Crystal; Symmetry; Functional; E_f [eV per atom]
rhombohedral InCrMo2O6; R3; r2SCANh; -1.9
rhombohedral MnPdCl6; R-3; HSE06; -0.8